At the DD-PBE0 on HSE06 geometries level, a vacancy of As next to interstitial H in zinc-blende GaAs [F-43m] (charge -1, spin 1/2, about C1 symmetry, nucleus: As with 4 Ga at 2.44 to 2.48 Å, 2.48 Å from the atom with the most spin) (remark: this charge is never the stable one; the isotropic part lacks core polarization) shows an isotropic ⁷⁵As hyperfine coupling a of 127 MHz and an axial ⁷⁵As hyperfine coupling b (A∥ = a + 2b) of 15.9 MHz. At the DD-PBE0 on HSE06 geometries level, As on Si's site next to Pt on Si's site in diamond cubic Si [Fd-3m] (charge 0, spin 1/2, about Cs symmetry, nucleus: As with 3 Si at 2.37 to 2.38 Å and 1 Pt at 2.43 Å, part of the defect, 2.43 Å from the atom with the most spin) (remark: the isotropic part lacks core polarization) shows an isotropic ⁷⁵As hyperfine coupling a of -35.1 MHz and an axial ⁷⁵As hyperfine coupling b (A∥ = a + 2b) of -1.52 MHz.